freestanding (110)-oriented rutile SnO2 (P42/mnm) film 6 cation layers thick, 2×1 cell, bare, doped with 2 N for O and 1 O vacancy per 43 Å² cell, dopants in the middle layers by r2SCAN+rVV10 (remark: not checked against measurements) -> mean doping-induced bond-vector change in cation layer 1 from the surface, averaged over both faces 0.03 angstrom, mean doping-induced bond-vector change in cation layer 2 from the surface, averaged over both faces 0.04 angstrom, mean doping-induced bond-vector change in cation layer 3 from the surface, averaged over both faces 0.26 angstrom
freestanding (-111)-oriented monoclinic Hf0.5Zr0.5O2 (P21/c) thin film with a thickness of 6 cation layers, Hf and Zr in alternate planes, with 2 H2O taken up on each face, doped with 2 Gd for Hf and 1 O vacancy per 44 Å² cell, dopants in the middle layers by r2SCAN+rVV10 (remark: not checked against measurements; sensitive to the arrangement of H) -> mean bond-vector displacement upon doping in cation plane 1, counted from the undoped film's higher-vacuum-level face 0.01 angstrom, mean bond-vector displacement upon doping in cation plane 2, counted from the undoped film's higher-vacuum-level face 0.02 angstrom, mean bond-vector displacement upon doping in cation plane 3, counted from the undoped film's higher-vacuum-level face 0.07 angstrom, mean bond-vector displacement upon doping in cation plane 4, counted from the undoped film's higher-vacuum-level face 0.50 angstrom, mean bond-vector displacement upon doping in cation plane 5, counted from the undoped film's higher-vacuum-level face 0.23 angstrom, mean bond-vector displacement upon doping in cation plane 6, counted from the undoped film's higher-vacuum-level face 0.12 angstrom
vacuum-separated ZrO2 (101) slab containing 6 cation planes and constructed from the tetragonal structure (space group P42/nmc), bare surfaces, (hkl) referred to 3.6 × 3.6 × 5.2 Å, 1 Si-for-Zr substitution per 45 Å² cell, dopants in the outermost cation layer by r2SCAN+rVV10 (remark: not checked against measurements) -> average bond-vector change from doping in cation layer 1, counting from the doped side 0.46 angstrom, average bond-vector change from doping in cation layer 2, counting from the doped side 0.17 angstrom, average bond-vector change from doping in cation layer 3, counting from the doped side 0.05 angstrom, average bond-vector change from doping in cation layer 4, counting from the doped side 0.01 angstrom, average bond-vector change from doping in cation layer 5, counting from the doped side 0.01 angstrom, average bond-vector change from doping in cation layer 6, counting from the doped side 0.01 angstrom
a free-standing (101) film of 6 cation layers cut from tetragonal (P42/nmc) ZrO2, indexed on a 3.6 × 3.6 × 5.2 Å cell, bare, doped with 1 Al for Zr and 1 interstitial H per 45 Å² cell, dopants in the middle layers by r2SCAN+rVV10 (remark: not checked against measurements; the doped film is only metastable) -> mean doping-induced bond-vector change in cation layer 1 from the surface, averaged over both faces 0.11 angstrom, mean doping-induced bond-vector change in cation layer 2 from the surface, averaged over both faces 0.09 angstrom, mean doping-induced bond-vector change in cation layer 3 from the surface, averaged over both faces 0.22 angstrom